Relaxed structures from a DFT study of Zn on B's site at the coherent twin boundary on (111) in BAs (F-43m); a rotation twin

They can include metastable forms, forms that only their symmetry keeps from distorting, and reference structures, such as a clean host or a free molecule. Many lattices were held, and may come from another functional. Learned potentials proposed many of the starting structures, and made any amorphous part.

A periodic cell with the fault and a point defect at one site (144 As, 143 B and 1 Zn atoms, charge -1), relaxed in r2SCAN:
288
Lattice="10.1538 -5.8623 0 0 11.7246 0 0 0 33.2042" pbc="T T T"
As 5.077 -2.931 2.048
As 8.462 -2.932 2.048
As 8.461 2.931 2.048
As 0 5.861 2.048
As 6.769 5.861 2.048
As 1.692 8.793 2.048
As 0 -0.001 2.05
As 3.385 0 2.05
As 6.769 -0.001 2.05
As 1.693 2.93 2.05
As 5.077 2.93 2.05
As 3.385 5.862 2.05
B 6.769 -3.909 2.734
B 1.693 -0.977 2.74
B 5.077 -0.978 2.74
B 8.462 -0.978 2.738
B 0 1.954 2.74
B 3.385 1.954 2.741
B 6.769 1.954 2.74
B 1.692 4.884 2.74
B 5.077 4.884 2.74
B 8.461 4.884 2.738
B 0 7.816 2.734
B 3.385 7.817 2.738
As 6.769 -3.909 4.801
As 1.692 -0.978 4.811
As 5.077 -0.978 4.811
As 8.463 -0.979 4.808
As 0 1.953 4.811
As 3.385 1.953 4.813
As 6.769 1.953 4.811
As 1.693 4.885 4.811
As 5.077 4.885 4.811
As 8.46 4.884 4.808
As 0 7.816 4.801
As 3.385 7.817 4.808
B 3.385 -1.954 5.5
B 6.771 -1.958 5.493
B 1.692 0.976 5.503
B 5.077 0.976 5.503
B 8.465 0.977 5.493
B 0.001 3.907 5.5
B 3.385 3.908 5.503
B 6.769 3.907 5.5
B 10.153 3.904 5.493
B 1.69 6.842 5.493
B 5.08 6.842 5.493
B 8.458 6.84 5.493
As 3.385 -1.952 7.571
As 6.774 -1.96 7.56
As 1.689 0.975 7.574
As 5.08 0.974 7.574
As 8.468 0.975 7.56
As 0.003 3.906 7.571
As 3.385 3.911 7.574
As 6.767 3.906 7.571
As 10.15 3.903 7.56
As 1.691 6.845 7.56
As 5.079 6.845 7.56
As 8.455 6.837 7.56
B 6.786 -0.01 8.24
B 3.385 5.881 8.241
B 10.138 5.853 8.24
B 5.08 -2.928 8.258
B 8.464 -2.935 8.258
B 3.385 -0.001 8.268
B 1.692 2.931 8.268
B 5.078 2.931 8.268
B 8.46 2.927 8.258
B 0.005 5.862 8.259
B 6.765 5.862 8.258
B 1.69 8.797 8.259
As 6.79 -0.012 10.321
As 3.385 5.886 10.322
As 10.133 5.85 10.322
As 5.081 -2.927 10.355
As 8.464 -2.937 10.355
As 3.385 0.001 10.364
As 1.694 2.93 10.365
As 5.076 2.93 10.365
As 8.46 2.926 10.354
As 0.006 5.863 10.355
As 6.764 5.862 10.355
As 1.689 8.798 10.355
B 6.776 -1.958 11.049
B 1.651 0.953 11.021
B 5.118 0.953 11.021
B 8.468 0.972 11.048
B 10.146 3.905 11.049
B 3.384 3.955 11.021
B 1.693 6.847 11.049
B 5.076 6.847 11.049
B 8.455 6.834 11.049
B 3.384 -1.953 11.052
B 0.001 3.908 11.052
B 6.768 3.907 11.052
As 6.793 -1.981 13.127
As 3.384 -1.943 13.125
As 1.538 0.888 13.063
As 5.231 0.888 13.063
As 8.497 0.969 13.127
As 0.01 3.903 13.125
As 6.76 3.903 13.125
As 10.129 3.881 13.127
As 3.385 4.086 13.064
As 8.426 6.832 13.127
As 1.681 6.874 13.127
As 5.088 6.874 13.127
B 6.769 -3.908 13.812
B 10.101 -3.927 13.804
B 5.119 -1.013 13.803
B 8.472 -0.983 13.812
B 6.822 1.936 13.803
Zn 3.385 1.954 13.822
B 1.682 4.94 13.804
B 5.087 4.94 13.804
B 8.45 4.879 13.812
B 0 7.816 13.812
B 3.385 7.829 13.812
B 1.65 10.711 13.804
As 6.769 -3.908 15.891
As 1.692 -0.972 15.889
As 5.076 -0.971 15.889
As 8.466 -0.979 15.89
As 0.004 1.952 15.89
As 6.764 1.952 15.889
As 1.697 4.883 15.89
As 5.072 4.883 15.889
As 8.457 4.883 15.89
As -0.001 7.817 15.892
As 3.385 7.822 15.89
As 3.384 1.955 16.089
B 5.078 -2.925 16.584
B 8.465 -2.934 16.584
B 3.384 -0.016 16.641
B 6.772 -0.001 16.583
B 1.677 2.94 16.641
B 5.091 2.94 16.641
B 8.456 2.928 16.584
B 0.004 5.861 16.584
B 3.384 5.866 16.583
B 6.764 5.861 16.584
B 10.15 5.861 16.583
B 1.691 8.799 16.584
As 10.153 -5.862 18.658
As 8.461 -2.929 18.662
As 3.384 -0.027 18.693
As 6.769 0 18.658
As 10.152 0 18.662
As 1.668 2.945 18.693
As 5.1 2.945 18.693
As 8.461 2.933 18.662
As 3.384 5.863 18.658
As 6.77 5.862 18.662
As 1.693 8.793 18.662
As 5.075 8.793 18.662
B 8.461 -4.884 19.352
B 6.768 -1.954 19.352
B 10.14 -1.946 19.378
B 1.689 0.976 19.359
B 5.078 0.976 19.359
B 8.461 0.978 19.352
B 3.384 3.911 19.359
B 6.782 3.916 19.378
B 1.691 6.839 19.352
B 5.077 6.839 19.352
B 0 9.771 19.352
B 3.384 9.756 19.378
As 8.462 -4.884 21.426
As 6.768 -1.953 21.426
As 10.144 -1.949 21.439
As 1.69 0.976 21.429
As 5.079 0.976 21.429
As 8.46 0.978 21.426
As 3.384 3.911 21.429
As 6.778 3.914 21.439
As 1.692 6.839 21.426
As 5.077 6.839 21.426
As 0 9.771 21.426
As 3.384 9.761 21.439
B 6.769 -3.908 22.117
B 10.152 -3.907 22.121
B 5.076 -0.979 22.121
B 8.456 -0.974 22.126
B 3.384 1.954 22.117
B 6.77 1.955 22.121
B 1.69 4.886 22.121
B 5.078 4.886 22.121
B 8.466 4.888 22.126
B -0.001 7.817 22.117
B 3.384 7.811 22.126
B 1.692 10.746 22.121
As 6.769 -3.908 24.187
As 1.692 -0.978 24.189
As 5.077 -0.978 24.189
As 8.458 -0.975 24.191
As -0.001 1.954 24.189
As 3.384 1.954 24.187
As 6.77 1.954 24.189
As 1.692 4.886 24.189
As 5.077 4.886 24.189
As 8.465 4.887 24.192
As 0 7.816 24.187
As 3.384 7.813 24.192
B 8.461 -2.931 24.881
B 0.001 0 24.884
B 3.384 -0.001 24.88
B 6.768 0 24.884
B 10.153 0 24.881
B 1.692 2.931 24.88
B 5.077 2.931 24.88
B 8.462 2.931 24.881
B 3.384 5.861 24.884
B 6.77 5.863 24.881
B 1.692 8.792 24.881
B 5.077 8.792 24.881
As 5.077 -2.932 26.972
As 8.461 -2.932 26.972
As 0.001 0 26.973
As 3.385 -0.001 26.972
As 6.769 0 26.973
As 1.692 2.931 26.972
As 5.077 2.931 26.972
As 8.462 2.931 26.972
As 0 5.862 26.972
As 3.385 5.861 26.973
As 6.769 5.862 26.972
As 1.692 8.793 26.972
B 6.77 -3.909 27.668
B 1.693 -0.978 27.668
B 5.077 -0.978 27.668
B 8.462 -0.977 27.668
B 0 1.954 27.668
B 3.385 1.954 27.667
B 6.769 1.954 27.668
B 1.693 4.885 27.668
B 5.077 4.885 27.668
B 8.462 4.885 27.668
B 0 7.816 27.668
B 3.385 7.816 27.668
As 6.769 -3.909 29.734
As 1.693 -0.978 29.735
As 5.077 -0.978 29.735
As 8.462 -0.978 29.735
As 0 1.954 29.734
As 3.385 1.954 29.734
As 6.769 1.954 29.734
As 1.692 4.884 29.735
As 5.077 4.885 29.735
As 8.461 4.885 29.735
As 0 7.816 29.734
As 3.385 7.816 29.735
B 8.462 -4.886 30.424
B 3.385 -1.954 30.424
B 6.77 -1.955 30.424
B 1.693 0.977 30.424
B 5.077 0.977 30.424
B 8.462 0.976 30.424
B 0.001 3.907 30.424
B 3.385 3.907 30.424
B 6.769 3.907 30.424
B 1.693 6.839 30.424
B 5.077 6.839 30.424
B 0 9.77 30.424
As 8.462 -4.886 32.494
As 3.385 -1.954 32.493
As 6.769 -1.954 32.494
As 1.693 0.976 32.494
As 5.077 0.977 32.494
As 8.461 0.976 32.494
As 0 3.907 32.493
As 3.385 3.908 32.494
As 6.769 3.908 32.493
As 1.692 6.839 32.494
As 5.077 6.839 32.494
As 0 9.77 32.494
B 5.077 -2.931 33.183
B 8.462 -2.932 33.183
B 0 0 33.184
B 3.385 0 33.184
B 6.769 0 33.184
B 1.693 2.931 33.184
B 5.077 2.931 33.184
B 8.461 2.931 33.183
B 0 5.861 33.183
B 3.385 5.862 33.184
B 6.769 5.861 33.183
B 1.693 8.793 33.183

A periodic cell with the fault and a point defect at one site (144 As, 143 B and 1 Zn atoms, charge -1), relaxed in r2SCAN:
288
Lattice="10.1538 -5.8623 0 0 11.7246 0 0 0 33.2042" pbc="T T T"
As 3.385 -0.179 1.985
As 0.01 0.005 2.05
As 6.76 0.005 2.05
As 1.538 3.02 1.985
As 5.232 3.02 1.984
As 3.385 5.851 2.05
As 8.426 -2.924 2.052
As 10.13 0.026 2.052
As 8.497 2.938 2.052
As 6.794 5.889 2.052
As 1.681 8.759 2.052
As 5.088 8.759 2.052
B 6.77 -3.909 2.737
B 10.102 -3.89 2.728
B 5.087 -1.032 2.728
B 8.451 -0.971 2.736
Zn 3.385 1.954 2.744
B 6.822 1.972 2.728
B 1.65 4.921 2.728
B 5.12 4.921 2.728
B 8.473 4.891 2.736
B 0 7.816 2.737
B 3.385 7.803 2.736
B 1.683 10.692 2.728
As 1.697 -0.976 4.814
As 5.072 -0.976 4.814
As 8.457 -0.976 4.814
As 0.005 1.956 4.814
As 6.764 1.956 4.814
As 1.692 4.879 4.814
As 5.077 4.879 4.814
As 8.466 4.887 4.814
As 0 7.815 4.816
As 3.384 7.81 4.814
As 6.769 7.815 4.816
As 3.384 1.953 5.01
B 8.466 -4.883 5.508
B 6.764 -1.953 5.508
B 10.151 -1.954 5.508
B 8.457 0.979 5.508
B 6.772 3.909 5.507
B 1.691 6.833 5.508
B 5.078 6.833 5.508
B 0.005 9.771 5.508
B 3.385 9.766 5.508
B 1.678 0.968 5.564
B 5.091 0.968 5.564
B 3.385 3.923 5.564
As 6.77 -1.955 7.584
As 1.669 0.962 7.614
As 5.099 0.962 7.614
As 8.461 0.974 7.584
As -0.001 3.907 7.582
As 3.384 3.933 7.614
As 6.769 3.907 7.582
As 10.152 3.907 7.584
As 1.693 6.839 7.584
As 5.075 6.839 7.584
As 8.461 6.836 7.584
As 3.384 9.768 7.582
B 5.078 -2.932 8.276
B 8.461 -2.934 8.276
B 3.384 -0.004 8.283
B 6.782 -0.009 8.302
B 1.69 2.931 8.283
B 5.078 2.931 8.283
B 8.461 2.928 8.276
B 0.001 5.862 8.276
B 3.384 5.876 8.302
B 6.767 5.862 8.276
B 10.14 5.853 8.302
B 1.69 8.793 8.276
As 5.078 -2.931 10.372
As 8.461 -2.934 10.371
As 3.384 -0.004 10.375
As 6.777 -0.006 10.384
As 1.69 2.931 10.375
As 5.078 2.931 10.375
As 8.46 2.928 10.371
As 0.001 5.862 10.371
As 3.384 5.87 10.384
As 6.767 5.861 10.371
As 10.145 5.856 10.384
As 1.69 8.793 10.371
B 6.77 -1.959 11.074
B 10.152 -1.955 11.07
B 1.689 0.974 11.071
B 5.078 0.974 11.071
B 8.464 0.976 11.074
B 3.384 3.909 11.071
B 6.769 3.907 11.07
B 10.151 3.903 11.074
B 1.69 6.841 11.074
B 5.078 6.841 11.074
B 8.457 6.838 11.074
B 3.384 9.768 11.07
As 6.769 -1.957 13.139
As 10.152 -1.954 13.136
As 1.691 0.976 13.137
As 5.077 0.976 13.137
As 8.463 0.977 13.139
As 3.384 3.908 13.137
As 6.769 3.908 13.136
As 10.153 3.905 13.139
As 1.69 6.84 13.14
As 5.078 6.84 13.139
As 8.459 6.839 13.139
As 3.384 9.769 13.137
B 10.153 -3.909 13.827
B 5.076 -0.979 13.827
B 8.461 -0.978 13.829
B 3.384 1.953 13.827
B 6.769 1.953 13.827
B 1.691 4.885 13.827
B 5.076 4.885 13.827
B 8.461 4.884 13.829
B -0.001 7.816 13.833
B 3.384 7.815 13.829
B 6.768 7.815 13.833
B 1.691 10.746 13.827
As 6.768 -3.908 15.9
As 1.692 -0.978 15.897
As 5.076 -0.978 15.897
As 8.461 -0.977 15.898
As -0.001 1.954 15.897
As 3.384 1.954 15.897
As 6.768 1.954 15.897
As 1.691 4.885 15.897
As 5.076 4.885 15.897
As 8.461 4.885 15.898
As -0.001 7.816 15.9
As 3.384 7.816 15.898
B 5.076 -2.932 16.589
B 8.461 -2.931 16.589
B -0.001 0 16.588
B 3.384 0 16.588
B 6.768 0 16.588
B 10.153 0 16.589
B 1.691 2.931 16.588
B 5.076 2.931 16.588
B 8.46 2.931 16.589
B 3.384 5.862 16.588
B 6.768 5.862 16.589
B 1.691 8.793 16.589
As 5.076 -2.931 18.658
As 8.461 -2.931 18.658
As 0 0.001 18.658
As 3.384 0 18.658
As 6.768 0.001 18.658
As 10.153 0 18.658
As 1.691 2.932 18.658
As 5.076 2.932 18.658
As 8.461 2.932 18.658
As 3.384 5.862 18.658
As 6.769 5.862 18.658
As 1.692 8.794 18.658
B 8.461 -4.885 19.348
B 3.384 -1.954 19.348
B 6.768 -1.954 19.348
B 1.692 0.978 19.348
B 5.076 0.978 19.348
B 8.46 0.978 19.348
B -0.001 3.909 19.348
B 3.384 3.908 19.348
B 6.768 3.909 19.348
B 1.691 6.84 19.348
B 5.076 6.84 19.348
B -0.001 9.771 19.348
As 8.461 -4.884 21.418
As 3.384 -1.953 21.418
As 6.769 -1.953 21.418
As 1.692 0.978 21.418
As 5.076 0.978 21.418
As 8.461 0.978 21.418
As -0.001 3.909 21.418
As 3.384 3.909 21.418
As 6.769 3.909 21.418
As 1.692 6.84 21.418
As 5.077 6.84 21.418
As 0 9.771 21.418
B 6.769 -3.907 22.107
B 1.692 -0.976 22.107
B 5.076 -0.976 22.107
B 8.461 -0.976 22.107
B 0 1.955 22.107
B 3.384 1.955 22.108
B 6.769 1.955 22.107
B 1.691 4.886 22.107
B 5.077 4.886 22.107
B 8.461 4.886 22.107
B 0 7.817 22.107
B 3.384 7.817 22.107
As 6.77 -3.907 24.176
As 1.693 -0.976 24.176
As 5.077 -0.976 24.176
As 8.462 -0.976 24.176
As 0.001 1.956 24.176
As 3.385 1.955 24.177
As 6.769 1.955 24.176
As 1.692 4.886 24.176
As 5.078 4.886 24.176
As 8.462 4.886 24.176
As 0 7.817 24.176
As 3.385 7.817 24.176
B 5.077 -2.93 24.867
B 8.462 -2.931 24.867
B 0.002 0.002 24.864
B 3.385 0.001 24.868
B 6.768 0.002 24.864
B 1.693 2.932 24.868
B 5.077 2.932 24.868
B 8.462 2.932 24.867
B 0 5.863 24.867
B 3.385 5.862 24.864
B 6.769 5.863 24.867
B 1.692 8.794 24.867
As 5.078 -2.931 26.959
As 8.462 -2.93 26.959
As 0.004 0.002 26.954
As 3.385 0.001 26.961
As 6.767 0.002 26.954
As 1.693 2.932 26.961
As 5.077 2.932 26.961
As 8.463 2.932 26.959
As 0 5.863 26.959
As 3.385 5.86 26.954
As 6.771 5.863 26.959
As 1.694 8.793 26.959
B 8.457 -0.973 27.646
B 8.469 4.889 27.646
B 3.386 7.81 27.646
B 6.77 -3.908 27.654
B 1.693 -0.976 27.653
B 5.078 -0.976 27.653
B 0.001 1.955 27.653
B 3.386 1.955 27.659
B 6.77 1.955 27.653
B 1.694 4.886 27.653
B 5.078 4.886 27.653
B 0.001 7.817 27.654
As 6.77 -3.908 29.724
As 1.695 -0.978 29.721
As 5.076 -0.978 29.721
As 8.453 -0.971 29.71
As 0.001 1.957 29.721
As 3.385 1.954 29.73
As 6.77 1.957 29.721
As 1.691 4.884 29.721
As 5.08 4.885 29.721
As 8.472 4.891 29.71
As 0.001 7.817 29.724
As 3.386 7.806 29.71
B 8.465 -4.883 30.411
B 6.767 -1.953 30.411
B 10.138 -1.944 30.391
B 1.692 0.977 30.419
B 5.079 0.977 30.419
B 8.46 0.98 30.411
B 3.386 3.91 30.419
B 6.787 3.918 30.39
B 1.693 6.837 30.411
B 5.079 6.837 30.411
B 0.004 9.772 30.411
B 3.386 9.751 30.39
As 8.465 -4.881 32.486
As 6.765 -1.954 32.486
As 10.135 -1.942 32.451
As 1.694 0.978 32.494
As 5.076 0.978 32.494
As 8.459 0.981 32.486
As 3.385 3.907 32.494
As 6.79 3.92 32.451
As 1.691 6.835 32.486
As 5.08 6.835 32.486
As 3.385 9.747 32.451
As 0.006 9.771 32.486
B 3.385 -0.048 33.144
B 1.652 2.955 33.144
B 5.119 2.955 33.144
B 8.456 -2.927 33.174
B 0.002 0.001 33.178
B 6.769 0.001 33.178
B 10.148 0.003 33.174
B 8.468 2.936 33.174
B 3.385 5.861 33.178
B 6.777 5.865 33.174
B 1.694 8.786 33.174
B 5.077 8.786 33.174

A periodic cell with the fault and a point defect at one site (144 As, 143 B and 1 Zn atoms, charge -1), relaxed in r2SCAN:
288
Lattice="10.1538 -5.8623 0 0 11.7246 0 0 0 33.2042" pbc="T T T"
As 5.073 -2.929 2.051
As 8.462 -2.937 2.051
As 3.38 0.002 2.051
As 6.769 0 2.053
As 1.692 2.925 2.051
As 5.081 2.933 2.051
As 8.466 2.933 2.051
As 0 5.857 2.051
As 3.385 5.862 2.053
As 6.774 5.865 2.051
As 1.688 8.796 2.051
As 0 -0.001 2.249
B 6.766 -3.907 2.744
B 5.073 -0.974 2.745
B 8.461 -0.983 2.745
B 3.387 1.955 2.744
B 6.774 1.956 2.745
B 1.693 4.879 2.745
B 5.081 4.888 2.745
B 0 7.813 2.744
B 3.38 7.818 2.745
B 1.707 -0.986 2.802
B 0 1.97 2.802
B 8.447 4.876 2.802
As 5.077 -0.98 4.823
As 8.462 -0.977 4.823
As 3.385 1.953 4.819
As 6.767 1.953 4.823
As 1.691 4.885 4.823
As 5.076 4.883 4.823
As 0 7.815 4.819
As 3.386 7.816 4.822
As 6.769 7.816 4.819
As 0 1.98 4.854
As 8.438 4.871 4.854
As 1.715 10.733 4.854
B 3.398 -1.963 5.538
B 6.77 -1.955 5.513
B 1.694 0.977 5.52
B 5.076 0.975 5.513
B 8.461 0.977 5.513
B 0 3.922 5.538
B 3.383 3.907 5.513
B 6.756 3.9 5.539
B 1.693 6.839 5.513
B 5.077 6.837 5.513
B 8.459 6.839 5.52
B 0 9.767 5.52
As 6.77 -1.956 7.585
As 1.694 0.977 7.588
As 5.076 0.975 7.585
As 8.461 0.976 7.585
As 0 3.917 7.598
As 3.383 3.906 7.585
As 6.76 3.901 7.598
As 1.692 6.839 7.585
As 5.077 6.837 7.585
As 8.459 6.839 7.588
As 0 9.766 7.588
As 3.393 9.764 7.598
B 8.462 -2.93 8.281
B 3.386 -0.003 8.281
B 6.769 -0.001 8.278
B 1.692 2.932 8.281
B 5.071 2.927 8.287
B 8.459 2.929 8.281
B 0 5.867 8.286
B 3.384 5.861 8.278
B 6.767 5.859 8.281
B 1.694 8.791 8.281
B 5.082 8.789 8.286
B 0 11.723 8.278
As 5.08 -2.934 10.375
As 8.461 -2.931 10.373
As 3.385 -0.001 10.373
As 6.769 -0.001 10.371
As 1.693 2.931 10.373
As 5.074 2.928 10.375
As 8.461 2.929 10.373
As 0 5.865 10.375
As 3.385 5.861 10.371
As 6.768 5.861 10.373
As 1.693 8.792 10.373
As 0 11.723 10.371
B 6.77 -1.955 11.07
B 1.692 0.976 11.068
B 5.077 0.975 11.07
B 8.46 0.976 11.07
B 0 3.908 11.069
B 3.384 3.908 11.07
B 6.768 3.906 11.069
B 1.693 6.839 11.07
B 5.077 6.837 11.07
B 8.461 6.838 11.068
B 0 9.769 11.068
B 3.385 9.769 11.069
As 8.462 -4.886 13.134
As 3.385 -1.955 13.135
As 6.77 -1.954 13.136
As 1.693 0.976 13.134
As 5.077 0.976 13.136
As 8.461 0.977 13.136
As 0 3.908 13.135
As 3.384 3.908 13.136
As 6.769 3.908 13.135
As 1.693 6.839 13.136
As 5.077 6.838 13.136
As 0 9.77 13.135
B 6.769 -3.909 13.825
B 1.692 -0.978 13.825
B 5.077 -0.978 13.826
B 8.462 -0.977 13.826
B 0 1.954 13.825
B 3.385 1.954 13.825
B 6.769 1.954 13.826
B 1.692 4.885 13.826
B 5.077 4.885 13.826
B 8.462 4.885 13.825
B 0 7.816 13.825
B 3.385 7.816 13.826
As 6.77 -3.908 15.895
As 1.693 -0.977 15.895
As 5.077 -0.977 15.895
As 8.462 -0.977 15.895
As 0.001 1.954 15.895
As 3.385 1.954 15.895
As 6.77 1.955 15.895
As 1.693 4.885 15.895
As 5.077 4.886 15.895
As 8.462 4.886 15.895
As 0 7.817 15.895
As 3.385 7.817 15.895
B 5.077 -2.931 16.585
B 8.462 -2.931 16.585
B 0 0 16.585
B 3.385 0 16.585
B 6.77 0 16.585
B 1.693 2.931 16.585
B 5.077 2.932 16.585
B 8.462 2.932 16.585
B 0 5.862 16.585
B 3.385 5.863 16.585
B 6.77 5.863 16.585
B 1.692 8.794 16.585
As 5.077 -2.93 18.655
As 8.462 -2.93 18.655
As 0.001 0.001 18.655
As 3.385 0.001 18.655
As 6.77 0.001 18.655
As 1.693 2.932 18.655
As 5.078 2.932 18.655
As 8.462 2.932 18.655
As 0.001 5.863 18.655
As 3.385 5.864 18.655
As 6.77 5.864 18.655
As 1.693 8.795 18.655
B 8.462 -4.884 19.345
B 3.385 -1.953 19.345
B 6.77 -1.953 19.344
B 1.693 0.978 19.345
B 5.078 0.979 19.344
B 8.462 0.978 19.344
B 0.001 3.909 19.345
B 3.386 3.909 19.344
B 6.77 3.91 19.345
B 1.692 6.84 19.344
B 5.077 6.841 19.344
B 0.001 9.772 19.345
As 8.462 -4.883 21.416
As 3.385 -1.952 21.415
As 6.77 -1.952 21.414
As 1.693 0.979 21.416
As 5.078 0.979 21.414
As 8.463 0.978 21.414
As 0.001 3.91 21.415
As 3.386 3.91 21.414
As 6.771 3.91 21.415
As 1.693 6.841 21.414
As 5.078 6.842 21.414
As 0.001 9.773 21.416
B 6.77 -3.906 22.104
B 1.693 -0.975 22.105
B 5.078 -0.974 22.102
B 8.461 -0.976 22.102
B 0.001 1.956 22.105
B 3.386 1.956 22.104
B 6.771 1.955 22.102
B 1.694 4.886 22.102
B 5.078 4.888 22.102
B 8.463 4.887 22.105
B 0.001 7.818 22.104
B 3.384 7.818 22.102
As 6.769 -3.905 24.173
As 1.693 -0.975 24.175
As 5.077 -0.973 24.17
As 8.461 -0.977 24.17
As 0.001 1.956 24.175
As 3.387 1.957 24.173
As 6.772 1.956 24.17
As 1.695 4.886 24.17
As 5.079 4.889 24.17
As 8.463 4.888 24.175
As 0.001 7.817 24.173
As 3.384 7.818 24.17
B 5.073 -2.926 24.857
B 8.462 -2.929 24.864
B 0.001 0.002 24.869
B 3.386 0.002 24.864
B 6.77 0.002 24.864
B 1.694 2.933 24.864
B 5.083 2.936 24.857
B 8.463 2.933 24.864
B 0.001 5.858 24.857
B 3.386 5.864 24.864
B 6.77 5.864 24.864
B 1.693 8.795 24.864
As 5.068 -2.924 26.945
As 5.088 2.939 26.945
As 0.001 5.853 26.945
As 8.46 -2.931 26.956
As 0.001 0.002 26.965
As 3.386 0.005 26.956
As 6.77 0.002 26.958
As 1.696 2.932 26.956
As 8.465 2.931 26.956
As 3.386 5.864 26.958
As 6.77 5.867 26.956
As 1.691 8.793 26.956
B 6.753 -3.896 27.632
B 3.403 1.966 27.632
B 0.001 7.798 27.632
B 1.695 -0.976 27.659
B 5.076 -0.973 27.651
B 8.462 -0.978 27.651
B 0.001 1.957 27.659
B 6.774 1.957 27.651
B 1.694 4.884 27.651
B 5.08 4.889 27.651
B 8.462 4.886 27.659
B 3.383 7.819 27.651
As 6.75 -3.896 29.689
As 1.692 -0.975 29.731
As 5.075 -0.972 29.723
As 8.46 -0.98 29.723
As 0.001 1.954 29.731
As 3.405 1.967 29.689
As 6.775 1.956 29.723
As 1.695 4.882 29.723
As 5.08 4.89 29.723
As 8.464 4.887 29.731
As 0.001 7.795 29.689
As 3.38 7.818 29.723
B 8.421 -4.861 30.381
B 3.385 -1.952 30.415
B 6.763 -1.95 30.411
B 1.734 1.002 30.381
B 5.084 0.983 30.411
B 8.463 0.971 30.411
B 0.001 3.908 30.415
B 3.393 3.912 30.411
B 6.771 3.91 30.415
B 1.692 6.833 30.411
B 5.072 6.845 30.411
B 0.001 9.724 30.381
As 8.308 -4.796 32.426
As 1.847 1.066 32.426
As 0 9.593 32.426
As 3.376 -1.948 32.49
As 6.746 -1.927 32.493
As 8.45 0.943 32.492
As 5.113 0.985 32.492
As 0 3.898 32.49
As 3.409 3.936 32.493
As 6.779 3.914 32.491
As 1.704 6.806 32.493
As 5.042 6.847 32.493
B 5.067 -2.925 33.177
B 8.42 -2.895 33.169
Zn 0 0.001 33.187
B 3.437 0.019 33.169
B 6.77 0.001 33.177
B 5.088 2.938 33.177
B 8.452 2.877 33.169
B 1.735 2.967 33.169
B 0 5.85 33.177
B 3.385 5.863 33.178
B 6.717 5.881 33.169
B 1.703 8.74 33.169
